DFT results

According to mTASK, MgCs2H4 [I4/mmm] ((100) plane strained biaxially by -2.4%) has a calculated E_g of 6.90 eV.